First-principles data

Compound	Space group	Method	Shear modulus μ [GPa]	Young's modulus (Y) [GPa]
Heusler Rh2MnGe	-	DFT-r2SCAN	65	178
Th2Au	I4/mcm	r2SCAN+rVV10	29	78
α-bismuth tetratitanate	-	DFT-r2SCAN	68	172
Sc2Ti3Si4	P21/c	r2SCAN+rVV10	92	225
Na2CuTaSe4	P-42m	DFT-r2SCAN	4	11
LaFe10Ga3C	Fmm2	DFT-r2SCAN	63	163
Nd2Ag2InSn	P3m1	r2SCAN+rVV10	31	82
Ti3RhN	Cmcm	DFT-r2SCAN	96	248